Calculations on SnGe [P3m1] with r²SCAN yield an incompressibility of 52 GPa. With r²SCAN, we obtain for manganite (HMnO2) (+0.75% shear strain between [100] and [010]) an average nearest-neighbor distance of 1.372 Å, a shortest O–X distance (X in the first shell) of 1.015 Å and a maximum distance from O to its first-shell neighbors of 1.573 Å. With HSE06@PBE, we obtain for Y2GeSiO7 [Cm] (-0.5% biaxial strain in the (010) plane) a theoretical minimum direct band gap of 6.184 eV. With DFT-LDA, we obtain for AlB3N4 [Pmm2] a theoretical minimum direct band gap of 2.714 eV. Calculations on AlAsO4 [I-4] with GW (G0W0@PBE) yield a theoretical minimum direct band gap of 7.699 eV. Calculations on In4Ga2As3Sb3 [Amm2] with MACE-MPA-0 (machine-learned potential) yield a formation energy from the elements of 0.01 eV atom⁻¹. With GGA-PBEsol, we obtain for AgInSe [P4/mmm] (at 15 GPa) a mean density of states in a window of roughly ±0.2 eV centred on EF of 0.342 states/eV per atom and an average electron speed at the Fermi level of 8.289 10⁵ m/s. With r²SCAN, we obtain for Li2TaNbO6 [Amm2] a theoretical minimum direct band gap of 3.825 eV. With HSEsol, we obtain for ScAlN2 [R-3m] a theoretical band gap Eg of 1.79 eV. Calculations on Nb2Ta2ZrN5 [I4/mmm] with PBEsol+SOC (remark: doubtful) yield a mean density of states in a window of roughly ±0.2 eV centred on EF of 0.406 states/eV per atom. Calculations on HfFe2SrO6 [R3] (+1% biaxial strain in the (0001) plane) with optB88-vdW yield a maximum site-projected spin moment of 3.744 Bohr magnetons. With GGA-PBEsol, we obtain for Sn3Hf3N8 [R-3m] (-2% biaxial strain in the (11-20) plane) a lattice parameter a of 6.323 Å, a c of 15.26 Å, a mass density of 9.305 g/cm³, an average nearest-neighbor distance of 2.091 Å, a shortest Hf–X distance (X in the first shell) of 2.150 Å and a maximum distance from Hf to its first-shell neighbors of 2.168 Å.